Computed values

compound, symmetry, functional, transverse speed of sound in a polycrystal [km/s], elastic Debye temperature [K]
ordered Bi₂S₀.₅Te₂Se₀.₅, Cm, PET-MAD-S 1.6+D3(BJ) (machine-learned potential), 1.491, 155.1